Calculated properties

At the TASK on r2SCAN+rVV10 geometries level, a shorted Hf0.5Zr0.5O2-based FeCAP (Pca21 phase, (111) orientation) with Rh(111) electrodes (idealized single-domain stack with sharp interfaces, ordered alloy film of 10 cation planes, its in-plane lattice imposed on cubic close-packed Rh, polarization taken as the change from cubic fluorite) (remark: not checked against measurements) shows a normal component of the electric field within the film (negative if directed against the polarisation) of 0.4 MV/cm. At the RPBE on r2SCAN+rVV10 geometries level, a zero-bias junction of FE Hf0.5Zr0.5O2(001) (Pca2_1) with O-terminated RuO2(100) on both sides (8 cation planes thick, ordered alloy, rutile RuO2 strained to fit the film, abrupt single-domain model, polarization counted from cubic fluorite, with 1/2 N added for each outermost cation at its top interface, polarized away from the top interface) (remark: not checked against measurements; sensitive to spin) shows a normal component of the electric field within the film (negative if directed against the polarisation) of -6.9 MV/cm.